Computed values

Crystal  Symmetry  Method  Remark  Result
CaSnN2  P6_3/mmc  r2SCAN  -  m_h* along the heaviest direction 4.75 m_0; splitting between the top two valence bands at the VBM 0.30 eV; smallest splitting between the lowest and next conduction bands near the conduction band minimum 1.57 eV; minimum energy spacing between the highest and second-highest valence bands near the band edge 0.17 eV
KFeSeS  C2  r2SCAN  -  m_h* along the heaviest direction 5.191 m_0; splitting between the top two valence bands at the VBM 0.29 eV
sodium hydrosulfide (NaSH)  P4mm  r²SCAN+rVV10  -  m_h* along the heaviest direction 5.14 m_0; splitting between the top two valence bands at the VBM 1.75 eV; minimum direct CB1–CB2 splitting near the CBM 2.11 eV; minimum energy spacing between the highest and second-highest valence bands near the band edge 0.00 eV; energy separation between the CBM and the opposite-spin conduction band edge 0.00 eV; abs(E_v↑ − E_v↓) 0.00 eV
Sr2GaHf2N5  P3m1  r²SCAN+rVV10  -  m_h* along the heaviest direction 6.76 m_0; splitting between the top two valence bands at the VBM 0.00 eV; smallest splitting between the lowest and next conduction bands near the conduction band minimum 0.86 eV; minimum energy spacing between the highest and second-highest valence bands near the band edge 0.00 eV; limited DOS effective mass of electrons 1.30 m_0
BiSbBr2  C2/m  r²SCAN+rVV10  -  m_h* along the heaviest direction 0.76 m_0; splitting between the top two valence bands at the VBM 0.75 eV; smallest splitting between the lowest and next conduction bands near the conduction band minimum 0.01 eV; minimum energy spacing between the highest and second-highest valence bands near the band edge 0.65 eV; heavier-carrier mean m* 0.44 m_0
AgNbS2  P6_3/mmc  r²SCAN+rVV10  -  m_h* along the heaviest direction 2.45 m_0; splitting between the top two valence bands at the VBM 0.84 eV; smallest splitting between the lowest and next conduction bands near the conduction band minimum 0.92 eV; minimum energy spacing between the highest and second-highest valence bands near the band edge 0.47 eV; heavier-carrier mean m* 1.44 m_0; e–h directional contrast 1.5
strontium orthostannate (Sr2SnO4)  Cmce  r2SCAN  -  m_h* along the heaviest direction 8.24 m_0; splitting between the top two valence bands at the VBM 0.21 eV; smallest splitting between the lowest and next conduction bands near the conduction band minimum 2.08 eV; minimum energy spacing between the highest and second-highest valence bands near the band edge 0.00 eV; energy separation between the CBM and the opposite-spin conduction band edge 0.00 eV; abs(E_v↑ − E_v↓) 0.00 eV
tungsten oxytetrabromide (WOBr4)  I4  r²SCAN+rVV10  -  m_h* along the heaviest direction 10.2 m_0; splitting between the top two valence bands at the VBM 0.00 eV; smallest splitting between the lowest and next conduction bands near the conduction band minimum 0.52 eV; minimum energy spacing between the highest and second-highest valence bands near the band edge 0.00 eV; energy separation between the CBM and the opposite-spin conduction band edge 0.00 eV; abs(E_v↑ − E_v↓) 0.00 eV
CaMn5As4  P-3m1  r2SCAN  or more  m_h* along the heaviest direction 50 m_0
FeMo2S4  C2/c  r2SCAN  -  m_h* along the heaviest direction 3.07 m_0; splitting between the top two valence bands at the VBM 0.17 eV; smallest splitting between the lowest and next conduction bands near the conduction band minimum 0.00 eV; minimum energy spacing between the highest and second-highest valence bands near the band edge 0.05 eV; energy separation between the CBM and the opposite-spin conduction band edge 0.00 eV; abs(E_v↑ − E_v↓) 0.00 eV
tin disulfide (SnS2)  Pmmn  a calculation of effective masses (r²SCAN on HSE06+D3's structure, without spin-orbit coupling)  or more  m_h* along the heaviest direction 50 m_0
kesterite-type CZTS  -  r2SCAN  -  m_h* along the heaviest direction 0.897 m_0; splitting between the top two valence bands at the VBM 0.07 eV; heavier-carrier mean m* 0.85 m_0